Compound & Space group & Case & Method & Remark & Result \\
\hline
TaAlTe$_4$ & No. 187 & - & DFT-PBEsol & doubtful: it includes the strain energy of another functional's geometry & formation energy per atom -0.16 eV/atom \\
ordered Sn$_{0.1}$Si$_{0.9}$ & No. 160 & [11$\bar{2}$0], [0001] shear strain component = +2.25% & DFT-PBE & - & nearest-neighbor distance averaged over all atoms 2.381 Å; smallest first-neighbour distance of silicon 2.349 Å; longest Si–neighbour distance in the first coordination sphere 2.612 Å \\
ordered Mg$_{0.5}$Zn$_{0.5}$Se & No. 156 & - & MS2 & - & calculated band gap E$_g$ 2.11 eV \\
In$_3$P$_2$As & No. 156 & - & MACE-MPA-0 (machine-learned potential) & - & c$_{44}$ 22.01 GPa; Poisson's ratio (Hill) 0.322; hardness (Vickers, empirical estimate) 3.850 GPa; longitudinal acoustic velocity (polycrystalline average) 4.486 km/s; transverse elastic wave velocity in the polycrystal 2.300 km/s; Debye temperature Θ$_D$ from the average sound velocity 253.7 K \\
InCoFe$_2$ & No. 123 & - & revPBE & - & total magnetic moment per atom 1.58 μB per atom \\
IrRhO$_4$ & No. 65 & -0.8% uniaxial deformation along [001] & DFT-PBEsol & - & longest Rh–neighbour distance in the first coordination sphere 1.978 Å; average strain perpendicular to the loading direction 0.286 % \\
ordered In$_{0.25}$Ga$_{0.75}$Se & No. 156 & - & PBE+D3(BJ) & - & atomic volume 25.6 Å3/atom \\
fcc Sn & - & - & DFT (r2SCAN) & - & DOS within ~0.2 eV of E$_F$ 0.505 states/eV per atom; average electron speed at the Fermi level 15.62 10⁵ m/s \\
Co$_9$PtFeMn & No. 156 & +2% biaxial (0001) strain at constant perpendicular cell length & DFT-PBE & - & nearest-neighbor distance averaged over all atoms 2.534 Å; smallest first-neighbour distance of platinum 2.573 Å; longest Pt–neighbour distance in the first coordination sphere 2.592 Å \\
ordered Ge$_{0.5}$Si$_{0.5}$O$_2$ & No. 65 & - & revPBE+D3(BJ) & - & softest optical mode frequency at q = 0 (negative if unstable) 169.8 cm-1 \\
ScSbO4 & I-4 & - & DFT (r2SCAN) & doubtful & m$_h$* (harmonic average over directions) 4.229 m_0 \\
MoLa$_2$N$_2$O$_2$ & No. 187 & P = 10 GPa & HSE06+D3(BJ) & - & total magnetic moment per atom 0.22 μB per atom \\